Simulation summary

Crystal, Symmetry, System, Method, Remark, Result
H interstitial near the Si(001) interface with Si4O5N2, -, "0.0 Å into the amorphous Si4O5N2 from interface 1, bonded to 1 Si at charge +1, bonded to 1 Si at charge -1, Fermi level at the VBM of Si, against H2 molecules", HSE06, one site in one model; includes a wider rearrangement of the stack; not checked against measurements, formation energy of the +1 charge state -0.15 eV
"Br-substituted, OH-terminated amorphous Ta2O5 (rearranged, 0.8 OH nm⁻² replaced)", -, 1.27 nm² cell, HSE06//r2SCAN+rVV10, one patch of a glass that a learned potential made; the starting surface has a lower form, Ev of the slab's upper half relative to E_vac -7.31 eV; conduction band edge of the slab's upper half on the absolute (vacuum) scale -2.97 eV
2H-MoTe2 (space group P63/mmc) with I replacing 2.08% of the Te atoms (5.4×10²⁰ cm⁻³), -, "bulk layered crystal, periodic array of neutral dopants, at the undoped r2SCAN+rVV10 lattice, no spin-orbit coupling", LAK on r2SCAN+rVV10 geometries, the same calculation in HSE06 missed its lab check, "electron optical mass (pristine host, rigid-band model, same carrier concentration) 0.604 m_0; unscreened plasmon energy of the undoped host at matched electron density in the rigid-band approximation (RBA) 1.11 eV"
"second transition state in the aqueous cleavage of the Si-C bond of Si(OH)3-CH2F (a cluster model of a low-k film, as made or after a plasma) by acid hydrolysis with H3O⁺", -, "3 further explicit waters, etchant at 1 mol/L, associative path; at this point: Si-C breaks and 2 H transfers", B3LYP-D4/C-PCM, -, d(Si–C) for the bond to the leaving group 2.217 Å; imaginary frequency magnitude 1258 1/cm
α-cristobalite SiO2(101) slab bearing 4.9 single silanols (≡Si-OH) per square nanometer of surface, -, "band of the antisymmetric C-H stretch of CH3 bonded to N (the higher in wavenumber of 2 such; 2 modes per cell) at the reacting site after the step O-Mo(NMe2)3* → O-MoH(NMe2)2* + MeN=CH2 (earlier: Mo(NMe2)4 binds at O-H and loses NMe2 as HNMe2), 1.6 nm² cell", r2SCAN+rVV10, the product may have lower forms, "average bond length for the stretching mode 1.090 Å; k∥ (Cartesian, interatomic, along the bond) 30.6 eV/Å²"
R3m γ-InSe with 2% P_Se (P concentration 3.4×10²⁰ cm⁻³), -, "bulk layered crystal, periodic array of neutral dopants, site beside 3 In (in its layer's lower half, along z), at the undoped r2SCAN+rVV10 lattice, a competing form, moved to the site beside 3 In (in its layer's upper half, along z), site symmetry 3m", r2SCAN+rVV10, not checked against measurements, relative energy ΔE with respect to the lowest-energy configuration of site symmetry 3m 0.01 eV; mean nearest-neighbour distance of phosphorus 2.513 Å; displacement of the P atom from its ideal lattice site 0.06 Å
S3SeZn4, "P-43m, #215", "Ce replacing Zn (CeZn), an ordered alloy", r2SCAN, -, dNN(Ce–S) at q = +2 2.61 Å; off-centre displacement of the Ce atom at charge +2 0.56 Å; dNN(Ce–S) at q = 0 2.70 Å; off-centre displacement of the Ce atom at charge 0 0.28 Å
F⁻-induced Si–Si bond scission in the silicon model cluster Si(OH)3–SiH2SiH3 in water, -, "3 further explicit waters, etchant at 1 mol/L, associative path", ωB97M-V/C-PCM//B3LYP-D4, this method missed its lab check, Gibbs energy ΔG of the post-reactive complex relative to the reactants at infinite separation (25 °C) -85.1 kJ mol⁻¹
β-Ga2O3, C2/m, "Li on Ga's site next to a vacancy of O, charge +2, spin 1, on the Ga site with 4 O at a mean 1.84 Å and the O site with 3 Ga at a mean 1.91 Å, about Cs symmetry, nucleus: Ga with 4 O at 1.82 to 1.86 Å, 3.3 Å from the atom with the most spin", PBEsol on HSE06 geometries, the isotropic part lacks core polarization, isotropic hyperfine parameter a(⁶⁹Ga) -25.6 MHz; axial hyperfine coupling constant b of ⁶⁹Ga (with A∥ = a + 2b) 0.64 MHz
an O vacancy with added H near the interface of Al2O3 on Ge(001), -, "0.4 Å into the amorphous Al2O3 from interface 1, the upper (001) face of Ge against Al2O3", HSE06, one site in one model; a metastable level; includes a wider rearrangement of the stack; its rebonding leaves an atom further out short of a bond; this method missed its lab check, "trap energy ET − EV for the 0/-1 transition, referenced to the Ge valence band 0.09 eV"
Al2SbAs, P-4m2, "Ti on Al's site, an ordered alloy", DD-RSH-CAM, a charge may not be stable; this method missed its lab check, most positive thermodynamically stable charge state 1 e
wurtzite AlN, P63mc, "C on N's site next to Ca on Al's site, charge +1, spin 1/2, about Cs symmetry, nucleus: Ca with 3 N at 2.17 to 2.23 Å and 1 C at 2.31 Å, part of the defect, 2.23 Å from the atom with the most spin", HSE06, "this charge is never the stable one; the sign means little, as η is near 1", ⁴³Ca quadrupolar coupling constant CQ 5.44 MHz; quadrupolar asymmetry parameter ηQ 0.96
Ga-Zn-O in the amorphous phase (Ga:Zn at. ratio 2:1), -, "Zn atom (with a share of the trapped electrons; neighbours O at 1.99, 2.03 and 2.10 Å; nearest metal Ga at 2.46 Å; 1.85 Å from the defect) at an O vacancy with one H 2.2 Å away (charge -1; as H on metal; the missing O was bonded to 2 Ga and 1 Zn; the metals nearest to the vacant site are Ga at 1.2 Å, Zn at 1.9 Å, Ga at 2.4 Å, Ga at 2.7 Å and Zn at 3.1 Å)", HSE06 ΔSCF on r2SCAN geometries, "not checked against measurements; a learned potential made the glass; metals trap two of the electrons; without the cell's charged background, about 0.2 eV higher per unit of positive charge", zinc 2p core-level binding energy minus its mean value in the film without defects 0.00 eV
C, Fd-3m, "Ag on C's site, charge +1, spin 1, about C3v symmetry", PBEsol on HSE06 geometries, -, N↑ − N↓ summed over all Ag atoms 0.32 electrons; N↑ − N↓ summed over all C atoms 1.69 electrons
protolytic elimination of HCl from Ti(OH)3Cl + H2O to form Ti(OH)4 in the gas phase, -, -, transition-state theory with Eckart tunneling on ωB97M-V//ωB97X-D3(BJ), this method missed its lab check on rates, "log10 k at 100 °C (high-pressure limit, k in cm³ molecule⁻¹ s⁻¹) -17.1; log10 k at 200 °C (high-pressure limit, k in cm³ molecule⁻¹ s⁻¹) -16.4; log10 k at 300 °C (high-pressure limit, k in cm³ molecule⁻¹ s⁻¹) -15.9; log10 k at 400 °C (high-pressure limit, k in cm³ molecule⁻¹ s⁻¹) -15.5"
"the aqueous oxidation of the Si-Si bond of Si(OH)2-Si on an edge of a ten-atom cage cut from silicon and capped with H, as on a (100) face (a cluster model of silicon) by H2O2 with HCl", -, "3 further explicit waters, etchant at 1 mol/L, its parts already together, multistep oxidation", ωB97M-V/SMD//B3LYP-D4, this method missed its lab check, "E_elec(RC) rel. to isolated reactants -52.8 kJ mol⁻¹; electronic energy of TS1 (Si–O bond formation and H transfer) relative to the separated reactants -2.1 kJ mol⁻¹; electronic energy of INT1 (adduct) relative to the isolated reactants -18.9 kJ mol⁻¹; electronic energy of the hydrogen-transfer transition state (TS2) referenced to the infinitely separated reactants -1.5 kJ mol⁻¹; Eel(INT2, adduct) − Eel(separated reactants) -6.0 kJ mol⁻¹; electronic energy of the third transition state relative to the separated reactants (Si-O forms, Si-Si breaks, O-O breaks and H transfer) 43.8 kJ/mol"